DFT results

We ran r2SCAN+rVV10 on a (01-12) slab of indium sulfide In3S (R-3m, #166) and found that its surface energy is 0.5 J/m². We ran r2SCAN+rVV10 on a (11-3) slab of Zn2TeS (Cm, #8) and found that its surface energy is 0.5 J/m². We ran r²SCAN on a (10-13) slab of K3I2Br (P-3m1, #164) and found that its surface energy is 0.2 J/m². We ran r²SCAN on a (-111) slab of MoDyO4Br (P-1, #2) (remark: perhaps lowered by a distortion) and found that its surface energy is 0.5 J/m². We ran r²SCAN on a (301) slab of perovskite yttrium chromite (remark: may be polar) and found that its surface energy is 1.9 J/m². When the (110) surface of Lu2MgS4 (Pnma) is calculated with r²SCAN, the surface energy is 0.8 J/m². We ran r²SCAN on a (10-12) slab of CuHo3GeS7 (P63, #173) and found that its surface energy is 0.8 J/m². We ran r²SCAN on a (113) slab of yttrium nickel carbide YNiC (P42/mmc, #131) (spin polarisation off) and found that its surface energy is 2.0 J/m². When the (130) surface of LiMg3Ga3 (Cmcm) is calculated with r²SCAN, the surface energy is 0.7 J/m². We ran r2SCAN+U on a (112) slab of barium holmium nickel oxide BaHo2NiO5 (Immm, #71) and found that its surface energy is 1.3 J/m². When a (001) slab of Tb-Ag-Ga compound Tb3Ag3Ga8 (Immm, #71) is calculated with r²SCAN, the surface energy is 1.1 J/m². We ran r2SCAN+U on the (10-1) surface of Li2NiO3 (C2/m) (no spin) and found that its surface energy is 1.2 J/m². When a (120) slab of beta-NaFeO2-type lithium gallium selenide is calculated with r²SCAN, the surface energy is 0.4 J/m². We ran r²SCAN on a (010) slab of LiSi2N3 (Cmc21, #36) and found that its surface energy is 2.1 J/m². We ran r²SCAN on a (103) slab of calcium stannate (CaSnO3) (I4/mcm, #140) (remark: perhaps lowered by a distortion) and found that its surface energy is 1.4 J/m². When a (100) slab of rock-salt tantalum carbide is calculated with r²SCAN, the surface energy is 1.7 J/m². As measured, TaC (phase not stated) has a mean surface energy of 1.29 J/m² (1373 K). When the (11-1) surface of Sr2ScSbO6 (P21/c) is calculated with r²SCAN, the surface energy is 1.3 J/m². We ran r²SCAN on the (301) surface of tetragonal TlSe (I4/mcm) and found that its surface energy is 0.2 J/m². When a (121) slab of Ca-Au compound CaAu2 (Imma, #74) is calculated with r²SCAN, the surface energy is 0.7 J/m². We ran r²SCAN on a (120) slab of silver metagermanate (Ag2GeO3) (P212121, #19) and found that its surface energy is 0.6 J/m². When a (110) slab of B2 osmium monosilicide is calculated with r²SCAN, the surface energy is 1.9 J/m². We ran r2SCAN+rVV10 on the (321) surface of CsCl-type CaTl (Pm-3m) and found that its surface energy is 0.8 J/m². We ran r²SCAN on a (321) slab of Sc-Mg-Rh compound Sc3MgRh4 (Im-3m, #229) and found that its surface energy is 2.0 J/m². When a (11-23) slab of strontium rhodium boride SrRh12B6 (R-3m, #166) is calculated with r²SCAN, the surface energy is 2.1 J/m².